| crystal | space group | case | functional | remark | result |
|---|---|---|---|---|---|
| ordered InTe0.5S0.5 | No. 69 | (100) biaxial strain, ε = -2% | PET-MAD-S 1.6 (machine-learned potential) | - | energy difference ΔE with respect to the unstrained lattice 2.739 meV/atom; average in-plane stress (σxx + σyy)/2 (tensile > 0) -0.757 GPa |
| rock-salt InSb | - | uniaxial [111] strain of -1% | PBEsol | - | energy difference ΔE with respect to the unstrained lattice -0.048 meV/atom; uniaxial stress σ (positive in tension) -0.101 GPa |
| AlCu2GaO4 | No. 44 | (001) biaxial strain, ε = +1% | r2SCAN | - | energy difference ΔE with respect to the unstrained lattice 2.710 meV/atom; average in-plane stress (σxx + σyy)/2 (tensile > 0) 4.379 GPa |
| Al3Ga4InSb8 | No. 160 | (10-10) biaxial strain, ε∥ = +2.4%, ε⊥ = 0 | PET-MAD-S 1.6 (machine-learned potential) | - | energy difference ΔE with respect to the unstrained lattice 12.11 meV/atom; average in-plane stress (σxx + σyy)/2 (tensile > 0) 2.551 GPa |
| ordered AlSe0.5S0.5 | - | 2D form, in-plane εxx = εyy = +2% | PET-OMat-S (machine-learned potential) | - | energy difference ΔE with respect to the unstrained lattice 6.779 meV/atom; average in-plane stress (tensile positive) 1.758 N/m |
| rock-salt AsSc | - | (001) biaxial strain, ε∥ = +2%, ε⊥ = 0 | PET-OMat-S (machine-learned potential) | - | energy difference ΔE with respect to the unstrained lattice 10.56 meV/atom; average in-plane stress (σxx + σyy)/2 (tensile > 0) 3.856 GPa |
| HgPbSe2 | - | 2D form, in-plane εxx = εyy = +1.5% | PBEsol | - | energy difference ΔE with respect to the unstrained lattice 3.383 meV/atom; average in-plane stress (tensile positive) 0.925 N/m |
| Hf3MoN6Ti2 | No. 6 | (010) biaxial strain, ε∥ = -2.4%, ε⊥ = 0 | r2SCAN | doubtful | energy difference ΔE with respect to the unstrained lattice 27.48 meV/atom |
| GeSiTaTi | No. 47 | uniaxial [100] strain of +2% | PET-OMAD-S (machine-learned potential) | - | energy difference ΔE with respect to the unstrained lattice 1.431 meV/atom; uniaxial stress σ (positive in tension) 1.046 GPa |
| CoNiRuSi6 | No. 156 | (10-10) biaxial strain, ε∥ = +1.5%, ε⊥ = 0 | PET-OMat-S (machine-learned potential) | - | energy difference ΔE with respect to the unstrained lattice 6.382 meV/atom; average in-plane stress (σxx + σyy)/2 (tensile > 0) 4.857 GPa |
| ordered IrGe0.5Si0.5 | No. 4 | (001) biaxial strain, ε = +1.5% | PBE | - | energy difference ΔE with respect to the unstrained lattice 5.282 meV/atom; average in-plane stress (σxx + σyy)/2 (tensile > 0) 4.017 GPa |
| LiBeP | P4/nmm | +0.5% biaxial strain in the (001) plane | PBEsol | - | energy difference ΔE with respect to the unstrained lattice 0.322 meV/atom; average in-plane stress (σxx + σyy)/2 (tensile > 0) 0.859 GPa |
| villiaumite (FNa) | - | (111) biaxial strain, ε = -0.75% | PBE | - | energy difference ΔE with respect to the unstrained lattice 0.588 meV/atom; average in-plane stress (σxx + σyy)/2 (tensile > 0) -0.703 GPa |
| CN2NbTaV | No. 38 | (010) biaxial strain, ε = -3% | PET-OMat-S (machine-learned potential) | - | energy difference ΔE with respect to the unstrained lattice 33.67 meV/atom; average in-plane stress (σxx + σyy)/2 (tensile > 0) -16.78 GPa |
| Ti3VAl2C2 | P3m1 | -1% biaxial strain in the (0001) plane | MACE-MPA-0 (machine-learned potential) | - | energy difference ΔE with respect to the unstrained lattice 2.886 meV/atom; average in-plane stress (σxx + σyy)/2 (tensile > 0) -3.529 GPa |
| Ba4O12SnZr3 | No. 123 | (001) biaxial strain, ε = +1% | rigid-ion Morse (force field) | - | energy difference ΔE with respect to the unstrained lattice 3.436 meV/atom; average in-plane stress (σxx + σyy)/2 (tensile > 0) 3.676 GPa |